When MoPt3 in Pmmn is calculated with r2SCAN, the volume is 15.2 Å³/atom.